Relaxed structures from a DFT study of SiH2Cl2 adsorbed on Si-terminated NbSi2(10-12) precovered with 16.3 F per nm²

They can include metastable forms and reference structures, such as a clean host or a free molecule. Learned potentials proposed many of the starting structures, and made any amorphous part.

A slab (Cl2F25H2Nb27Si61), relaxed in rev-vdW-DF2 with the first 45 atoms held:
117
Lattice="14.3393 0 0 -4.658 10.7008 0 0 0 27.5" pbc="T T F"
Si 10.837 1.617 6
Si 6.56 2.243 6.037
Si -0.275 5.184 6
Si 9.787 5.81 6.037
Si 2.952 8.751 6
Si -1.325 9.377 6.037
Si 13.782 0.504 6.487
Si 2.67 4.071 6.487
Si 5.897 7.638 6.487
Nb 8.364 0.541 6.881
Si 4.105 1.081 6.863
Nb 11.592 4.108 6.881
Si 7.332 4.648 6.863
Nb 0.479 7.674 6.881
Si 10.559 8.215 6.863
Nb 0.284 2.986 7.313
Nb 3.511 6.553 7.313
Nb 6.738 10.12 7.313
Nb 1.702 0.082 7.744
Nb 4.929 3.648 7.744
Nb 8.156 7.215 7.744
Si 9.119 3.031 7.763
Si -1.993 6.598 7.763
Si 1.234 10.165 7.763
Si 12.238 1.901 8.138
Si 1.126 5.468 8.138
Si 4.353 9.035 8.138
Si 6.803 2.023 8.588
Si 2.526 2.649 8.626
Si 10.03 5.59 8.588
Si 5.753 6.216 8.626
Si -1.082 9.157 8.588
Si 8.981 9.783 8.626
Si 9.748 0.911 9.076
Si -1.364 4.478 9.076
Si 1.863 8.045 9.076
Nb 4.331 0.947 9.47
Si 0.071 1.487 9.451
Nb 7.558 4.514 9.47
Si 3.298 5.054 9.451
Nb 10.785 8.081 9.47
Si 6.525 8.621 9.451
Nb 10.589 3.393 9.901
Nb -0.523 6.96 9.901
Nb 2.704 10.526 9.901
Nb 11.982 0.509 10.266
Si 5.114 3.392 10.347
Nb 0.892 4.067 10.34
Si 8.32 6.988 10.347
Nb 4.095 7.609 10.365
Si -2.779 10.569 10.415
Si 11.396 5.88 10.707
Si 8.189 2.309 10.773
Si 0.308 9.44 10.775
Si 1.676 6.501 11.038
Si 12.866 3.106 11.188
Si 5.995 6.01 11.191
Si 9.221 9.611 11.167
Si 4.95 10.169 11.217
Si 2.769 2.396 11.254
Si 8.949 4.932 11.65
Si 5.756 1.333 11.703
Si -2.145 8.466 11.666
Nb 3.591 4.894 11.935
Nb 0.26 1.355 12.044
Nb 6.792 8.515 11.972
Si 10.348 1.819 12.075
Si -0.857 5.516 12.084
Si 2.397 9.267 12.126
Nb 6.689 3.824 12.448
Nb 9.859 7.406 12.397
Nb 3.502 0.23 12.553
Si 12.319 0.049 12.815
Nb 11.136 4.436 12.829
Nb 8.005 0.817 12.945
Nb 0.079 7.922 12.878
Si 1.159 4.5 13.028
Si 2.784 7.147 12.985
Si 12.338 2.228 13.572
F 4.536 3.797 13.616
F 7.763 7.296 13.563
F 0.636 2.996 13.671
F 5.458 8.408 13.725
F 9.804 8.945 14.124
Si -3.964 10.548 14.121
Si 3.961 2.212 14.239
Si 7.112 5.755 14.197
Si 4.597 9.695 14.424
Si -2.901 6.723 14.505
F -2.39 10.102 14.466
Si 8.155 3.217 14.591
F 9.71 3.876 14.576
F -1.393 7.478 14.555
Si 0.37 10.357 14.644
F 6.577 0.274 14.729
Si 1.806 5.918 14.78
F 8.754 1.674 14.893
F 11.973 5.178 14.866
F 5.775 6.207 14.947
F 0.812 8.751 14.861
F 2.721 2.715 15.124
F 12.507 2.299 15.173
F 5.167 2.299 15.315
F 8.23 5.865 15.358
F 3.672 8.811 15.408
F 5.748 10.259 15.392
F 0.208 0.312 15.566
F 3.067 5.431 15.637
F 0.756 6.316 15.926
F 10.869 7.192 15.915
F 7.615 3.458 16.074
F -0.206 10.575 16.119
H 0.361 3.539 16.35
Si 0.106 3.681 17.805
Cl -1.701 4.629 18.052
H 1.154 4.472 18.489
Cl 0.04 1.807 18.63

A slab (Cl2F25H2Nb27Si61), relaxed in rev-vdW-DF2 with the first 45 atoms held:
117
Lattice="14.3393 0 0 -4.658 10.7008 0 0 0 27.5" pbc="T T F"
Si 10.837 1.617 6
Si 6.56 2.243 6.037
Si -0.275 5.184 6
Si 9.787 5.81 6.037
Si 2.952 8.751 6
Si -1.325 9.377 6.037
Si 13.782 0.504 6.487
Si 2.67 4.071 6.487
Si 5.897 7.638 6.487
Nb 8.364 0.541 6.881
Si 4.105 1.081 6.863
Nb 11.592 4.108 6.881
Si 7.332 4.648 6.863
Nb 0.479 7.674 6.881
Si 10.559 8.215 6.863
Nb 0.284 2.986 7.313
Nb 3.511 6.553 7.313
Nb 6.738 10.12 7.313
Nb 1.702 0.082 7.744
Nb 4.929 3.648 7.744
Nb 8.156 7.215 7.744
Si 9.119 3.031 7.763
Si -1.993 6.598 7.763
Si 1.234 10.165 7.763
Si 12.238 1.901 8.138
Si 1.126 5.468 8.138
Si 4.353 9.035 8.138
Si 6.803 2.023 8.588
Si 2.526 2.649 8.626
Si 10.03 5.59 8.588
Si 5.753 6.216 8.626
Si -1.082 9.157 8.588
Si 8.981 9.783 8.626
Si 9.748 0.911 9.076
Si -1.364 4.478 9.076
Si 1.863 8.045 9.076
Nb 4.331 0.947 9.47
Si 0.071 1.487 9.451
Nb 7.558 4.514 9.47
Si 3.298 5.054 9.451
Nb 10.785 8.081 9.47
Si 6.525 8.621 9.451
Nb 10.589 3.393 9.901
Nb -0.523 6.96 9.901
Nb 2.704 10.526 9.901
Nb 11.982 0.51 10.268
Si 5.114 3.393 10.346
Nb 0.892 4.066 10.339
Si 8.32 6.989 10.347
Nb 4.095 7.61 10.365
Si -2.778 10.569 10.415
Si 11.398 5.878 10.707
Si 8.19 2.309 10.772
Si 0.308 9.44 10.776
Si 1.676 6.501 11.037
Si 12.865 3.106 11.191
Si 5.996 6.012 11.19
Si 9.221 9.613 11.167
Si 4.95 10.17 11.217
Si 2.77 2.398 11.255
Si 8.95 4.932 11.65
Si 5.754 1.333 11.701
Si -2.143 8.466 11.664
Nb 3.594 4.896 11.935
Nb 0.262 1.355 12.043
Nb 6.793 8.517 11.971
Si 10.349 1.82 12.078
Si -0.857 5.516 12.086
Si 2.397 9.264 12.125
Nb 6.688 3.825 12.447
Nb 9.861 7.406 12.393
Nb 3.502 0.231 12.554
Si 12.318 0.052 12.821
Nb 11.135 4.437 12.833
Nb 8 0.818 12.942
Nb 0.08 7.921 12.879
Si 1.162 4.49 13.021
Si 2.777 7.143 12.989
Si 12.348 2.232 13.574
F 4.542 3.798 13.615
F 7.766 7.297 13.558
F 0.637 2.993 13.672
F 5.459 8.408 13.728
F 9.814 8.945 14.114
Si -3.959 10.55 14.121
Si 3.959 2.215 14.242
Si 7.12 5.752 14.19
Si 4.58 9.692 14.409
Si -2.902 6.722 14.505
F -2.385 10.102 14.465
Si 8.152 3.214 14.591
F 9.711 3.864 14.575
F -1.395 7.478 14.551
Si 0.368 10.352 14.646
F 6.574 0.271 14.728
Si 1.788 5.906 14.783
F 8.743 1.669 14.895
F 11.966 5.181 14.887
F 0.808 8.745 14.868
F 5.8 6.215 14.964
F 2.721 2.732 15.119
F 12.551 2.326 15.168
F 5.166 2.299 15.318
F 8.252 5.857 15.339
F 3.667 8.807 15.405
F 5.725 10.273 15.38
F 0.215 0.303 15.571
F 3.066 5.46 15.635
F 0.709 6.246 15.915
F 10.869 7.209 15.91
F 7.614 3.462 16.074
H 7.984 8.661 16.118
F -0.208 10.574 16.121
Si 7.45 8.657 17.502
H 6.041 8.201 17.561
Cl 7.574 10.564 18.249
Cl 8.598 7.379 18.625

A slab (Cl2F25H2Nb27Si61), relaxed in rev-vdW-DF2 with the first 45 atoms held:
117
Lattice="14.3393 0 0 -4.658 10.7008 0 0 0 27.5" pbc="T T F"
Si 10.837 1.617 6
Si 6.56 2.243 6.037
Si -0.275 5.184 6
Si 9.787 5.81 6.037
Si 2.952 8.751 6
Si -1.325 9.377 6.037
Si 13.782 0.504 6.487
Si 2.67 4.071 6.487
Si 5.897 7.638 6.487
Nb 8.364 0.541 6.881
Si 4.105 1.081 6.863
Nb 11.592 4.108 6.881
Si 7.332 4.648 6.863
Nb 0.479 7.674 6.881
Si 10.559 8.215 6.863
Nb 0.284 2.986 7.313
Nb 3.511 6.553 7.313
Nb 6.738 10.12 7.313
Nb 1.702 0.082 7.744
Nb 4.929 3.648 7.744
Nb 8.156 7.215 7.744
Si 9.119 3.031 7.763
Si -1.993 6.598 7.763
Si 1.234 10.165 7.763
Si 12.238 1.901 8.138
Si 1.126 5.468 8.138
Si 4.353 9.035 8.138
Si 6.803 2.023 8.588
Si 2.526 2.649 8.626
Si 10.03 5.59 8.588
Si 5.753 6.216 8.626
Si -1.082 9.157 8.588
Si 8.981 9.783 8.626
Si 9.748 0.911 9.076
Si -1.364 4.478 9.076
Si 1.863 8.045 9.076
Nb 4.331 0.947 9.47
Si 0.071 1.487 9.451
Nb 7.558 4.514 9.47
Si 3.298 5.054 9.451
Nb 10.785 8.081 9.47
Si 6.525 8.621 9.451
Nb 10.589 3.393 9.901
Nb -0.523 6.96 9.901
Nb 2.704 10.526 9.901
Nb 11.982 0.511 10.269
Si 5.115 3.392 10.347
Nb 0.892 4.066 10.338
Si 8.32 6.989 10.346
Nb 4.096 7.61 10.364
Si -2.778 10.568 10.414
Si 11.397 5.878 10.708
Si 8.19 2.308 10.772
Si 0.309 9.441 10.777
Si 1.677 6.501 11.037
Si 12.866 3.107 11.191
Si 5.996 6.011 11.19
Si 9.22 9.614 11.168
Si 4.95 10.171 11.217
Si 2.771 2.398 11.255
Si 8.949 4.934 11.65
Si 5.756 1.333 11.704
Si -2.145 8.466 11.665
Nb 3.595 4.897 11.936
Nb 0.264 1.355 12.041
Nb 6.791 8.516 11.971
Si 10.348 1.825 12.08
Si -0.858 5.515 12.088
Si 2.4 9.263 12.125
Nb 6.69 3.824 12.448
Nb 9.856 7.408 12.395
Nb 3.501 0.23 12.554
Si 12.309 0.056 12.822
Nb 11.132 4.438 12.836
Nb 8.005 0.816 12.946
Nb 0.082 7.92 12.877
Si 1.165 4.487 13.016
Si 2.775 7.141 12.99
Si 12.366 2.24 13.561
F 4.541 3.797 13.616
F 7.762 7.298 13.562
F 0.647 2.988 13.668
F 5.447 8.393 13.713
F 9.792 8.949 14.119
Si -3.968 10.548 14.122
Si 3.957 2.214 14.241
Si 7.118 5.753 14.198
Si 4.593 9.684 14.415
Si -2.903 6.734 14.502
F -1.387 7.475 14.545
F -2.394 10.095 14.462
Si 8.153 3.212 14.594
F 9.71 3.864 14.581
Si 0.368 10.35 14.646
F 6.574 0.267 14.729
Si 1.774 5.905 14.781
F 8.744 1.666 14.897
F 11.954 5.191 14.899
F 0.808 8.744 14.87
F 5.786 6.204 14.958
F 12.62 2.366 15.147
F 2.722 2.731 15.123
F 5.164 2.294 15.317
F 8.245 5.865 15.35
F 3.667 8.806 15.404
F 5.754 10.234 15.38
F 0.212 0.305 15.574
F 3.05 5.464 15.64
F 0.688 6.227 15.915
F 10.879 7.252 15.9
F 7.601 3.458 16.071
F -0.21 10.57 16.121
H 12.661 3.768 17.633
Cl 10.661 1.682 17.783
Cl 10.082 4.965 18.145
Si 11.453 3.463 18.436
H 11.733 3.35 19.886

A slab (Cl2F25H2Nb27Si61), relaxed in rev-vdW-DF2 with the first 45 atoms held:
117
Lattice="14.3393 0 0 -4.658 10.7008 0 0 0 27.5" pbc="T T F"
Si 10.837 1.617 6
Si 6.56 2.243 6.037
Si -0.275 5.184 6
Si 9.787 5.81 6.037
Si 2.952 8.751 6
Si -1.325 9.377 6.037
Si 13.782 0.504 6.487
Si 2.67 4.071 6.487
Si 5.897 7.638 6.487
Nb 8.364 0.541 6.881
Si 4.105 1.081 6.863
Nb 11.592 4.108 6.881
Si 7.332 4.648 6.863
Nb 0.479 7.674 6.881
Si 10.559 8.215 6.863
Nb 0.284 2.986 7.313
Nb 3.511 6.553 7.313
Nb 6.738 10.12 7.313
Nb 1.702 0.082 7.744
Nb 4.929 3.648 7.744
Nb 8.156 7.215 7.744
Si 9.119 3.031 7.763
Si -1.993 6.598 7.763
Si 1.234 10.165 7.763
Si 12.238 1.901 8.138
Si 1.126 5.468 8.138
Si 4.353 9.035 8.138
Si 6.803 2.023 8.588
Si 2.526 2.649 8.626
Si 10.03 5.59 8.588
Si 5.753 6.216 8.626
Si -1.082 9.157 8.588
Si 8.981 9.783 8.626
Si 9.748 0.911 9.076
Si -1.364 4.478 9.076
Si 1.863 8.045 9.076
Nb 4.331 0.947 9.47
Si 0.071 1.487 9.451
Nb 7.558 4.514 9.47
Si 3.298 5.054 9.451
Nb 10.785 8.081 9.47
Si 6.525 8.621 9.451
Nb 10.589 3.393 9.901
Nb -0.523 6.96 9.901
Nb 2.704 10.526 9.901
Nb 4.093 7.587 10.242
Nb 11.981 0.49 10.262
Nb 0.894 4.06 10.32
Si 5.089 3.397 10.38
Si 8.341 7.008 10.359
Si -2.813 10.571 10.355
Si 11.431 5.864 10.702
Si 0.34 9.458 10.689
Si 8.213 2.329 10.752
Si 2.81 2.459 11.141
Si 12.864 3.025 11.231
Si 6 5.971 11.178
Si 4.948 10.199 11.212
Si 1.695 6.631 11.277
Si 9.248 9.608 11.275
Si 5.732 1.29 11.643
Si -2.166 8.492 11.609
Si 8.883 4.922 11.765
Nb 0.344 1.381 12.033
Nb 3.548 4.904 11.987
Nb 6.761 8.525 12.038
Si 10.376 1.848 12.077
Si 2.485 9.025 12.102
Si -0.697 5.506 12.171
Nb 3.417 0.241 12.399
Nb 6.588 3.8 12.49
Nb 9.935 7.364 12.491
Si 4.464 7.843 12.749
Si 12.447 0.301 12.806
Nb 7.954 0.783 12.817
Nb 11.153 4.327 12.793
Nb 0.005 8.12 12.829
Si 1.299 4.639 13.251
Si 7.504 6.462 13.305
F 0.914 2.958 13.614
F 4.064 6.463 13.632
F 1.35 0.178 13.671
Si -2.263 6.484 13.723
Si 3.888 3.336 14.019
F 3.435 1.695 14.072
F 7.946 2.791 14.085
F 0.141 9.975 14.101
F 6.645 5.319 14.226
Si -3.675 9.211 14.22
F 5.506 3.031 14.355
Si 9.637 3.192 14.362
Si 6.002 9.363 14.449
F 4.771 10.543 14.387
F 8.716 6.652 14.485
F 0.748 7.363 14.766
Si 1.693 10.682 14.785
F -2.208 9.192 14.939
Si 12.283 3.524 15.103
F -0.546 4.041 15.329
Si 1.391 5.911 15.337
F -1.784 6.656 15.268
F 5.198 8.265 15.338
F 12.479 1.946 15.359
F 9.688 9.579 15.428
F 3.383 3.704 15.501
F 9.722 2.137 15.567
F 2.174 9.399 15.618
F 6.945 9.996 15.572
H 8.885 4.449 15.811
F 2.842 6.376 15.778
F 5.615 0.873 15.894
F 11.569 4.069 16.453
F 0.644 5.716 16.716
Si 8.79 5.078 17.202
Cl 6.953 5.964 17.318
H 9.862 6.085 17.346
Cl 8.949 3.574 18.562

A slab (F25Nb27Si60), relaxed in rev-vdW-DF2 with the first 45 atoms held:
112
Lattice="14.3393 0 0 -4.658 10.7008 0 0 0 27.5" pbc="T T F"
Si 10.837 1.617 6
Si 6.56 2.243 6.037
Si -0.275 5.184 6
Si 9.787 5.81 6.037
Si 2.952 8.751 6
Si -1.325 9.377 6.037
Si 13.782 0.504 6.487
Si 2.67 4.071 6.487
Si 5.897 7.638 6.487
Nb 8.364 0.541 6.881
Si 4.105 1.081 6.863
Nb 11.592 4.108 6.881
Si 7.332 4.648 6.863
Nb 0.479 7.674 6.881
Si 10.559 8.215 6.863
Nb 0.284 2.986 7.313
Nb 3.511 6.553 7.313
Nb 6.738 10.12 7.313
Nb 1.702 0.082 7.744
Nb 4.929 3.648 7.744
Nb 8.156 7.215 7.744
Si 9.119 3.031 7.763
Si -1.993 6.598 7.763
Si 1.234 10.165 7.763
Si 12.238 1.901 8.138
Si 1.126 5.468 8.138
Si 4.353 9.035 8.138
Si 6.803 2.023 8.588
Si 2.526 2.649 8.626
Si 10.03 5.59 8.588
Si 5.753 6.216 8.626
Si -1.082 9.157 8.588
Si 8.981 9.783 8.626
Si 9.748 0.911 9.076
Si -1.364 4.478 9.076
Si 1.863 8.045 9.076
Nb 4.331 0.947 9.47
Si 0.071 1.487 9.451
Nb 7.558 4.514 9.47
Si 3.298 5.054 9.451
Nb 10.785 8.081 9.47
Si 6.525 8.621 9.451
Nb 10.589 3.393 9.901
Nb -0.523 6.96 9.901
Nb 2.704 10.526 9.901
Nb 4.095 7.585 10.242
Nb 11.981 0.49 10.268
Nb 0.895 4.059 10.318
Si 5.087 3.399 10.38
Si 8.341 7.007 10.362
Si -2.812 10.569 10.354
Si 8.206 2.328 10.749
Si 11.436 5.87 10.692
Si 0.34 9.459 10.688
Si 2.81 2.459 11.141
Si 12.87 3.031 11.228
Si 6.003 5.974 11.184
Si 4.946 10.187 11.213
Si 1.697 6.628 11.272
Si 9.252 9.604 11.274
Si 5.728 1.291 11.64
Si -2.165 8.489 11.614
Si 8.878 4.926 11.765
Nb 0.347 1.38 12.032
Nb 3.548 4.903 11.987
Nb 6.765 8.518 12.047
Si 10.373 1.829 12.061
Si 2.488 9.022 12.097
Si -0.686 5.506 12.165
Nb 3.414 0.238 12.397
Nb 6.583 3.802 12.491
Nb 9.935 7.36 12.494
Si 12.461 0.287 12.813
Nb 7.948 0.781 12.817
Nb 11.161 4.344 12.775
Si 4.466 7.839 12.751
Nb 0.014 8.115 12.824
Si 1.3 4.631 13.254
Si 7.508 6.452 13.336
F 0.912 2.954 13.616
F 4.054 6.465 13.635
F 1.361 0.174 13.657
Si -2.246 6.493 13.709
Si 3.887 3.33 14.016
F 3.433 1.689 14.067
F 7.938 2.795 14.06
F 0.131 9.963 14.102
Si 9.676 3.054 14.213
F 6.635 5.318 14.247
Si -3.691 9.216 14.234
F 5.504 3.021 14.346
F 4.772 10.557 14.397
F 8.728 6.599 14.496
Si 6.001 9.37 14.456
F 0.79 7.363 14.747
Si 1.683 10.675 14.783
F -2.237 9.198 14.972
Si 12.231 3.584 15.137
F -1.729 6.687 15.235
F -0.572 4.038 15.319
Si 1.391 5.903 15.338
F 5.195 8.27 15.339
F 12.378 2 15.398
F 9.654 9.625 15.41
F 3.383 3.691 15.499
F 9.667 2.236 15.589
F 2.175 9.4 15.619
F 6.943 10.005 15.577
F 2.845 6.34 15.792
F 5.602 0.869 15.884
F 11.526 4.188 16.445
F 0.619 5.724 16.704
